DFT results

[Boltzmann equation in r²SCAN, with La's mass set to 30] orthorhombic La2SiP in Cmcm, no. 63, temperature: 600, mass of: La, mass: 30.0 (remark: without scattering by electrons; metallic, and in good metals electrons carry most of the heat; the lattice part leaves out scattering by electrons, so may be too high): r2SCAN lattice thermal conductivity κ_lat in the b direction at 600 K from the Boltzmann transport equation with one element's mass altered = 2.89 W/m-K, lattice thermal conductivity along the c axis at 600 K (BTE, r2SCAN, one element's mass modified) = 10.39 W/m-K